Computed values

Sn4InNi2Au [P-3m1, trigonal], +1% biaxial strain parallel to (11-20) / DFT-r2SCAN / strain perpendicular to the (11-20) plane -0.880 %
RaMoF6 [R-3m], -1% biaxial strain in the (11-20) plane / DFT-r2SCAN / strain perpendicular to the (11-20) plane 1.133 %